GGA-PBEsol predicts that the band of the antisymmetric Si-N stretch of NH bonded to two Si (one mode per cell) at the reacting site after the step Mo(CO)6 → Mo(CO)5* + CO on β-Si3N4(0001) with 6.0 NH2 and 6.0 NH per nm² (1.5 nm² cell) (remark: the product may have lower forms) has a mean bond distance of the stretching bonds of 1.716 Å. rev-vdW-DF2 gives the band of the Si-Cl stretch of Cl bonded to Si (one mode per cell) at the reacting site after the step SiHCl3(g) → SiHCl2* + Cl* (at the two atoms of one dimer (bare Si and bare Si)) on otherwise chlorine-saturated 2×1 silicon (001) surface (2.4 nm² supercell) (remark: the product may have lower forms) a mean bond distance of the stretching bonds of 2.080 Å. GGA-PBEsol gives the band of the Mo-Cl stretch of Cl bonded to Mo and Ru (one mode per cell) at the reacting site before the step MoCl3* → MoCl2* + Cl* (earlier: MoCl5 dissociates at its bond to Cl, then the fragment gives Cl to the face) on bare Ru(0001) (1.0 nm² cell) (remark: other bonds also changed, which the equation doesn't show) a mean bond distance of the stretching bonds of 2.331 Å. GGA-PBEsol gives the band of the O-H stretch of hydrogen-bonded OH bonded to two Al (one mode per cell) at the reacting site before the step O-H* + O-SiMe2(NMe2)* → (O)2SiMe2* + HNMe2 (earlier: SiMe2(NMe2)2 binds at O-H and loses NMe2 as HNMe2) on hydroxylated (0001) surface of α-Al2O3 at a bridging OH coverage of 15.3 nm⁻² (1.4 nm² supercell) a mean bond distance of the stretching bonds of 1.012 Å. r2SCAN+rVV10 gives the band of the C-O stretch of CO bonded to Ru (the higher in wavenumber of 2 such; one mode per cell) at the reacting site after the step O-Ru(C5H5)(CO)2* + H2O → O-Ru(OH)(CO)2* + CpH (earlier: RuCpEt(CO)2 binds at O-H and loses Et as C2H6) on low-cristobalite SiO2(101) (single-silanol coverage: 4.9 nm⁻²) (1.6 nm² supercell) (remark: the product may have lower forms) a mean bond distance of the stretching bonds of 1.146 Å and a k_∥ (Cartesian, interatomic, along the bond) of 103.9 eV/Å². r2SCAN+rVV10 gives the band of the S-H stretch of weakly hydrogen-bonded SH bonded to Ge (one mode per cell) at the reacting site after the step S-H* + MoO2Cl2 → S-MoO2Cl* + HCl on Ge(100)-(2×1), with one SH and one H on each dimer, and every SH on the same side of the row (1.3 nm² cell) (remark: the product may have lower forms) a mean bond distance of the stretching bonds of 1.348 Å, a k_∥ (Cartesian, interatomic, along the bond) of 24.3 eV/Å² and a length of the H···S hydrogen bond of 2.72 Å. r2SCAN+rVV10 gives the band of the N-H stretch of weakly hydrogen-bonded NH bonded to three Ga (one mode per cell) at the reacting site after the step N-H* + SiMe3(NMe2) → N-SiMe3* + HNMe2 on GaN(10-10), with one NH2 on each top Ga and one H on each top N (1.0 nm² cell) (remark: the product may have lower forms) a mean bond distance of the stretching bonds of 1.023 Å, a k_∥ (Cartesian, interatomic, along the bond) of 38.8 eV/Å² and a length of the H···N hydrogen bond of 2.54 Å. r2SCAN+rVV10 gives the band of the C-H stretch of CH bonded to two C and two Mo (mixed with the antisymmetric C-H stretch of CH3 bonded to C; one mode per cell) at the reacting site after the step Pt(MeCp)Me3 → Pt(MeCp)Me2* + Me* on adsorbate-free Mo(110) (1.1 nm² supercell) (remark: other bonds also changed, which the equation doesn't show; the product may have lower forms) a mean bond distance of the stretching bonds of 1.091 Å, a k_∥ (Cartesian, interatomic, along the bond) of 30.8 eV/Å² and a relative weight of the specified vibration in the band of 71 %.